DFT results

- (0001) surface of ruthenium with every fcc hollow occupied by one hydrogen atom, O atom (in HO2; bonded to O, and to 2 Ru of the surface) of reacted O2 (turned into HO2 (with H from the slab, on Ru)), θ = 0.99 nm⁻²: r2SCAN on r2SCAN+rVV10 geometries (remark: other products may be lower) ground-state Bader charge of O -0.47 e, final-state partial charge on O from Bader analysis, including the charge of the core hole -0.39 e, increase in the adsorbate's Bader electron population with the core hole (an overestimate of the charge transfer) 0.90
- zinc-blende BN, P incorporated on the N sublattice, neutral point defects, number density 1·10²⁰ cm⁻³: PBEsol (partly with r2SCAN force constants) + T-matrix and Boltzmann transport (remark: the same calculation in r2SCAN missed its lab check) average phonon-defect scattering rate at 3 THz 0.065 ns⁻¹, average phonon-defect scattering rate at 4 THz 0.22 ns⁻¹, average phonon-defect scattering rate at 6 THz 1.4 ns⁻¹, average phonon-defect scattering rate at 8 THz 6.5 ns⁻¹, average phonon-defect scattering rate at 12 THz 130 ns⁻¹, average phonon-defect scattering rate at 16 THz 110 ns⁻¹
- hydroxylated α-cristobalite SiO2(101) (single silanols, 4.9 OH/nm²), O atom (in a molecule with no bond to the surface; bonded to C; accepting 2 H bonds from O) of intact adsorbed benzaldehyde, θ = 0.61 nm⁻²: r2SCAN ΔSCF on r2SCAN+rVV10 geometries (remark: its lab check passed, but had no case like this) BE(O 1s) relative to E_vac of the surface prior to adsorption (single-line experimental calibration) 537.96 eV, ΔEB(O 1s) relative to the substrate line -0.01 eV, O 1s initial-state shift vs. the substrate line 0.57 eV, final-state component of the O 1s CLS (referenced to the substrate line) -0.58 eV
- beta-Si3N4, Al-O pair (Al_{Si}–O_{i}), charge +1, spin 1, about C1 symmetry, nucleus: Al with 4 N at 1.79 to 1.95 Å and 1 O at 1.92 Å, part of the defect, 1.88 Å from the atom with the most spin: r2SCAN on HSE06 geometries (remark: the isotropic part lacks core polarization) a_iso(²⁷Al) -20.3 MHz, ²⁷Al anisotropic hyperfine constant b (A∥ = a + 2b) -0.15 MHz
- the gas-phase dissociative ionization e⁻ + Si(nBu)Cl3 → SiCl3 + nBu⁺ (rearranged) + 2 e⁻: r2SCAN-D4//ωB97X-D3(BJ) (remark: not checked against measurements) thermodynamic threshold (T = 0 K) 10.65 eV
- β-SiC, C-site vacancy, 3C polytype, charge +1, spin 1/2, about Cs symmetry, nucleus: C with 4 Si at 1.86 to 1.89 Å, 1.86 Å from the atom with the most spin, mean of 4 alike: PBEsol on HSE06 geometries (remark: not a gapped ground state in this method) carbon-13 contact hyperfine coupling 8.82 MHz, dipolar ¹³C hyperfine coupling constant T (A∥ = a_iso + 2T) 1.30 MHz, spin-up minus spin-down electron count in the atom's Voronoi cell 0.015 electrons
- WC (space group P-6m2), randomly placed O atoms on C sites, 11.8 per 100 lattice sites, or 24% of the C sites, atoms at rest, averaged over directions: PBEsol + Kubo-Greenwood (remark: not checked against measurements) residual (zero-temperature) resistivity 69.2 μΩ·cm, residual electrical resistivity normalized by defect concentration 5.9 μΩ cm per % of sites
- hydrogenated amorphous silicon carbonitride (SiCN:H) with 21% H (modelled as Si46N32C26H28), one Kr atom, at one cell's lowest site, centred 1.69 Å from the nearest atom of the undisturbed glass, closest contact Kr to H 2.55 Å: rev-vdW-DF2 on r2SCAN+rVV10 geometries (remark: not checked against measurements; the glass is a bond-switching model; bonds of the glass change; counted from a lower form of the glass) solution energy E_sol (gas-phase reference, negative = bound) -0.22 eV